{"formula": "MgHgS2", "sg": "R-3m", "case": "(11-20) surface, 5.9 Å film", "xc": "PET-OMat-S+D3(BJ) (machine-learned potential)", "surface energy σ [J m⁻²]": 0.52}
{"formula": "PtSbAs(001)", "sg": "P213", "case": "film thickness 9.3 Å", "xc": "N12-SX", "remark": "doubtful: it includes the strain energy of another functional's geometry", "surface energy σ [J m⁻²]": 1.07}
{"formula": "In2SnTeO8", "sg": "Cmmm", "case": "(100) surface, 10.0 Å film", "xc": "MACE-MPA-0 (machine-learned potential)", "surface energy σ [J m⁻²]": 1.34}
{"formula": "MnSmSi(100)", "sg": "P4/nmm", "case": "film thickness 5.9 Å", "xc": "MACE-MPA-0 (machine-learned potential)", "surface energy σ [J m⁻²]": 1.26}
{"formula": "NiO2F", "sg": "C2221", "case": "(110) surface, 11.9 Å film", "xc": "PBEsol", "surface energy σ [J m⁻²]": 0.76}
{"formula": "InBi2S4I(010)", "sg": "C2/m", "case": "film thickness 7.9 Å", "xc": "LDA", "remark": "doubtful: it includes the strain energy of another functional's geometry", "surface energy σ [J m⁻²]": 0.48}
{"formula": "GaPd2BaSb(100)", "sg": "P4/nmm", "case": "film thickness 4.6 Å", "xc": "PET-OMAD-S (machine-learned potential)", "surface energy σ [J m⁻²]": 0.66}
{"formula": "K3LaF6", "sg": "C2/m", "case": "(010) surface, 13.3 Å film", "xc": "HISS+SOC", "remark": "doubtful: it includes the strain energy of another functional's geometry", "surface energy σ [J m⁻²]": 0.24}
{"formula": "Au2Pd5Te(100)", "sg": "I4/mmm", "case": "film thickness 6.1 Å", "xc": "r²SCAN", "surface energy σ [J m⁻²]": 1.20}
{"formula": "TaNiAl2", "sg": "P4/mmm", "case": "(110) surface, 8.0 Å film", "xc": "LDA", "remark": "doubtful: it includes the strain energy of another functional's geometry", "surface energy σ [J m⁻²]": 2.17}
{"formula": "SrBaTe2(11-20)", "sg": "R3m", "case": "film thickness 9.4 Å", "xc": "HSE06", "surface energy σ [J m⁻²]": 0.49}
{"formula": "Cu3Ag2F8(110)", "sg": "C2/m", "case": "film thickness 15.3 Å", "xc": "r2SCAN+rVV10", "remark": "doubtful: it includes the strain energy of another functional's geometry", "surface energy σ [J m⁻²]": 0.37}